Computed values

1. GeSc₂SeTe₃, sheet, isotropic in-plane strain of +0.5%: LDA (VWN) (remark: doubtful: the gap is so narrow that the bands may be crossed or inverted) theoretical smallest direct gap 0.545 eV
2. TiVCN (space group R3m), using the TiNbCN cell parameters: DFT (PBEsol) average nearest-neighbor distance 2.149 angstrom, mean bond length between the V site and its 6 nearest neighbours 2.153 angstrom
3. CO₂ (space group P3₂21), P = 2.5 GPa: DFT (PBEsol) unit-cell edge length a 4.008 angstrom, lattice parameter c 4.581 angstrom, ρ 3.440 g/cc, average nearest-neighbor distance 1.391 angstrom, shortest bond length from C to its first coordination sphere 1.391 angstrom, longest C bond length in the first coordination shell 1.397 angstrom [measured: CO2 (solid, Pa-3) at ambient pressure: density 1.56 g/cm³ (solid)]
4. GeSiC₂ (space group P3m1), ε_biax = +2% in the (0001) plane, all other strains zero: DFT (PBEsol) static relative permittivity 11.1
5. SnReS₃Se (space group P3m1), (0001) biaxial strain, ε = -0.75%: PBE+D3(BJ) perpendicular strain ε_⊥ along the (0001) normal 0.392 %
6. HfSnS₄, sheet: hybrid DFT (HSE06) theoretical band-gap energy 1.15 eV
7. AlLuO₃ (space group C2/m): DFT (PBE) enthalpy of formation -3.19 eV per atom
8. Si₃As₄ (space group P6₃/m): DFT (PBE) average volume per atom 25.5 A^3/atom